Simulation summary

GLLB-SC run on vacancy-ordered double perovskite SnRb2Br6 (Fm-3m) finished: electron band mass = 0.47 m0
vdW-DF-C09 run on Pt4Ge3Si3 (P-6m2) finished: density of states N(E) averaged over approximately EF ± 0.2 eV = 0.353 states/eV per atom